Crystal	Theory	Remark	Log10 of the high-pressure rate constant in s⁻¹ (200 °C)	Log10 of the high-pressure rate constant in s⁻¹ (300 °C)	Log10 of the high-pressure rate constant in s⁻¹ (400 °C)
gas-phase reaction SnH3(NMe2) → SnH2 + HNMe2	transition-state theory on r2SCAN-D4//PBE0-D3(BJ)	not checked against measurements	-4.8	-1.6	0.6
gas-phase reaction InMe2(nPr) → InHMe2 + propene	transition-state theory on CCSD(T)//PBE0-D3(BJ)	not checked against measurements	-3.6	-0.7	1.4